{"compound": "wurtzite ZnO", "space_group": "P63mc", "system": "Cu on Zn's site next to N on O's site, charge -1, spin 1/2, about C3v symmetry, nucleus: O with 4 Zn at 1.95 to 2.03 Å, 4.91 Å from the atom with the most spin, mean of 3 alike", "method": "PBEsol on HSE06 geometries", "isotropic ¹⁷O hyperfine coupling a [MHz]": -8.21, "axial ¹⁷O hyperfine coupling b (A∥ = a + 2b) [MHz]": -1.98, "quadrupole coupling eQVzz/h of ¹⁷O [MHz]": 0.47, "net spin on the atom (in its Voronoi cell) [electrons]": 0.012}
{"compound": "alpha-aluminum oxide", "space_group": "R-3c, No. 167", "system": "O self-interstitial neighboring La incorporated on the Al sublattice, charge -1, spin 1/2, about C1 symmetry, nucleus: O with 3 Al at 1.79 to 1.86 Å and 1 La at 2.55 Å, 2.13 Å from the atom with the most spin", "method": "DD-PBE0 on HSE06 geometries", "remark": "this charge is never the stable one", "isotropic ¹⁷O hyperfine coupling a [MHz]": -24.6, "axial ¹⁷O hyperfine coupling b (A∥ = a + 2b) [MHz]": -8.86, "quadrupole coupling eQVzz/h of ¹⁷O [MHz]": 3.05, "net spin on the atom (in its Voronoi cell) [electrons]": 0.047}